Cs2Ba2HfNb2O10 (I4/mmm, #139)
functional: DFT-r2SCAN
⟨γ⟩_Wulff: 0.21 J/m2
fractional area of the dominant set of symmetry-equivalent faces on the Wulff polyhedron: 83 %
flatness of the equilibrium crystal shape: 9.02
crystal elongation from the Wulff construction: 1
Wulff shape sphericity Ψ: 0.46

Hf2O3S (Pcca, #54)
functional: DFT-r2SCAN
average volume per atom: 12.2 A^3/atom

BiAsO4 (P21/c), (110) surface
functional: DFT-r2SCAN
valence band maximum below the vacuum level: 7.58 eV

CuGe2N3 (Cmc21, #36)
functional: DFT-HSE06
computed E_g^dir: 1.69 eV
computed band gap with SOC: 1.48 eV

Ac4Pd2ThTe8 (I-4, #82)
functional: r2SCAN+rVV10
formation energy: -1.56 eV/atom

Nb3V (Fm-3m, #225), (1 1 0) surface
functional: r2SCAN+rVV10
E_vac − E_F: 4.62 eV

TaGeSi (P4/nmm, #129)
functional: DFT-r2SCAN
average volume per atom: 16.1 A^3/atom

SrNiP2O7 (P21/c, #14)
functional: r2SCAN+U
B_0: 72 GPa